DFT results

PBE+D3 run on trigonal ordered Sn₀.₂₅Ge₀.₂₅Si₀.₅O₂ in P3, biaxially strained by +2.4% in the (0001) plane, cell otherwise fixed finished: theoretical direct gap E_g,dir = 3.220 eV
PBE+D3(BJ) run on orthorhombic AlB₃P₄ in Pmm2, at 1.5 GPa (remark: doubtful: the gap is so narrow that the bands may be crossed or inverted) finished: theoretical direct gap E_g,dir = 0.445 eV
PBE0 run on monoclinic Cl₆K₅Rb in C2/m finished: theoretical direct gap E_g,dir = 7.222 eV
DFT (PBEsol) run on tetragonal ordered Sc₀.₆In₀.₂Ga₀.₂N in I4mm finished: theoretical direct gap E_g,dir = 0.398 eV
DFT (PBE) run on trigonal CdS₃Zn₂ in P3m1, under uniaxial strain of -3% in the [112̄0] direction finished: theoretical direct gap E_g,dir = 1.262 eV
HSE06 hybrid DFT run on cubic barium zirconate in Pm3̄m, at 9 GPa finished: theoretical direct gap E_g,dir = 5.009 eV; vs expt.: BaZrO3 (cubic perovskite, Pm-3m) at ambient pressure: smallest direct gap = 5.3 eV (Γ-Γ)
PBE0@PBE run on cubic Li₈OS₃ in Pm3̄m, +2.25% biaxial strain parallel to (001) finished: theoretical direct gap E_g,dir = 4.625 eV
HSEsol run on orthorhombic ordered Sn₀.₂₅Ge₀.₅Si₀.₂₅O₂ in Cmm2 finished: theoretical direct gap E_g,dir = 3.994 eV